Calculations on a pair made of lithium on the beryllium site and a missing beryllium atom (LiBe–VBe) in wurtzite beryllia with HSE06 (remark: Li_Be–v_Be can rearrange into a lower defect; shallow levels aren't counted) yield a lowest stable charge of -3 e.

With r2SCAN with HSE06 band edges, we obtain for Li on Sr's site in Sr2ZnO3 (Pnma) (site 4c at 0.22 0.25 0.95) (remark: further charges may be stable) a transition level above valence band (0/-1) of 0.94 eV and a transition level below conduction band (0/-1) of 3.35 eV.

With r2SCAN, we obtain for Sb_i diffusion in 4H-silicon carbide (triply positive) (remark: this method missed its lab check) a migration barrier (within the (0 0 1) plane) of 3.79 eV.

Calculations on a neutral missing fluorine atom (VF) in PdNiF6 (No. 148) (F-rich conditions) with r2SCAN+U yield a change of net moment of -1 μB.

Calculations on lithium on the magnesium site (LiMg) in olivine magnesium orthogermanate (Wyckoff site 4a, (x, y, z) = (0, 0, 0), atomic chemical potentials minimizing the defect formation energy) with r2SCAN with HSE06 band edges (remark: further charges may be stable) yield a formation energy with Fermi level at valence band top (charge 0) of 1.65 eV and a formation energy with Fermi level at valence band top (charge -1) of 3.43 eV.

Calculations on Zn_i diffusion in zinc metasilicate ilmenite (ion charge: 2, path: the easiest that leads in all three directions) with r2SCAN on a learned potential's paths (remark: The barrier in all three directions came out 0.06 eV below that of the easiest path, which can't be so. The two calculations each had a search of their own, and differ in their size corrections or in the hops that they took to DFT, so both are that unsure) yield a migration barrier in all three directions of 1.79 eV.

With r2SCAN, we obtain for the (110) surface of Sc3Rh5B2 (P4/mbm) (ending in half a plane of Sc over ScRh2) a work function of 3.51 eV.

Calculations on the (100) tetragonal lanthanum oxyfluoride surface (top layer half a layer of LaOF, then LaOF, from the bulk band edges) with r2SCAN yield an electron affinity of 0.27 eV.

Calculations on N_i diffusion in garnet Y3Al5O12 (triply positive) with r2SCAN (remark: this method missed its lab check) yield a migration barrier (in all three dimensions) of 1.04 eV.

With r2SCAN+rVV10 with HSE06 band edges, we obtain for hydrogen in an interstitial position (H_i) in YSbS3 (No. 11) a transition level above valence band (+1/-1) of 1.02 eV and a transition level below conduction band (+1/-1) of 0.36 eV.

With r2SCAN, we obtain for the (100) VCrMg6O8 surface (No. 123) (top layer Mg4O4, then Mg2CrVO4 and, on the other side, top layer Mg2CrVO4, then Mg4O4) a mean surface energy of 0.92 J/m² and a mean tensile surface stress averaged over directions of 4.4 N/m.

With r2SCAN+rVV10 with HSE06 band edges, we obtain for nitrogen on the selenium site (NSe) in InZnAgSe3 (No. 8) (position 2a, x/a = 0.18, y/b = 0, z/c = 0.94) a transition level above valence band (0/-1) of 0.11 eV and a transition level below conduction band (0/-1) of 0.84 eV.

Calculations on the (110) Cr2GeS4 surface (No. 227) (top layer CrGeS2, then S) with r2SCAN yield a work function of 4.61 eV.

Calculations on hydrogen in an interstitial position (H_i) in Hf3O3N2 (No. 8) (defect formation energy minimized over growth conditions) with r2SCAN with HSE06 band edges (remark: further charges may be stable) yield a formation energy with Fermi level at valence band top (charge +1) of -1.19 eV and a formation energy with Fermi level at valence band top (charge -1) of 4.45 eV.

Calculations on antisite silicon on the zirconium sublattice (SiZr) in scheelite-type zirconium orthosilicate with DD-RSH-CAM yield a transition level above valence band (-1/-2) of 5.55 eV and a transition level below conduction band (-1/-2) of 1.76 eV.

With r2SCAN+rVV10 with HSE06 band edges, we obtain for a missing zinc atom (VZn) in defect chalcopyrite zinc aluminum telluride (remark: further charges may be stable) a transition level above valence band (-1/-2) of 0.98 eV and a transition level below conduction band (-1/-2) of 1.47 eV.

With r2SCAN, we obtain for the (11-3) surface of SrAu2Al3 (C2/m) (ending in Au over Al) a work function of 3.78 eV.

With HSE06, we obtain for the (210) surface of Cs3NiF7 (P4/mbm) (ending in Cs over CsF (out of CsNiF), F and 2 F, from the bulk band edges) an electron affinity of 4.15 eV.

Calculations on fluorine on the oxygen site (FO) in zinc oxysulfate (Zn3O(SO4)2) (No. 11) (2e (0.13, 0.25, 0.01)) with HSE06 yield a transition level above valence band (+1/-1) of 4.35 eV and a transition level below conduction band (+1/-1) of 1.27 eV.

With r2SCAN, we obtain for the (30-1) Cu2B2SeS3 surface (No. 5) (top layer S, then Cu) a surface energy of 0.42 J/m².

With HSE06, we obtain for a random alloy of BPxAs1−xO4 (x = 0.238) (No. 82) a computed band gap of 7.08 eV.

Calculations on a missing oxygen atom (VO) in M-terbium tantalate (Wyckoff position 8f (0.24, 0.47, 0.21)) with r2SCAN with HSE06 band edges yield a unpaired electrons (charge +2) of 0.00, a unpaired electrons (charge +1) of 1, a unpaired electrons (charge 0) of 0.00, a unpaired electrons (charge -1) of 1 and a unpaired electrons (charge -2) of 0.00.

With DD-RSH-CAM, we obtain for fluorine on the oxygen site (FO) in Ga3O7P (No. 160) (at (0.21, 0.79, 0.77) on the 9b Wyckoff position) a transition level above valence band (+1/-1) of 6.51 eV and a transition level below conduction band (+1/-1) of 0.92 eV.

With PBE0, we obtain for a vacancy of Zn next to a vacancy of Zn in InGaZnO4 (P2/m) (an ordered alloy) (remark: v_Zn–v_Zn(-4) may not be converged; v_Zn–v_Zn can rearrange into a lower defect) a binding energy (positive if they attract) (v_Zn(-2) + v_Zn(-2) → v_Zn–v_Zn(-4)) of -1.26 eV.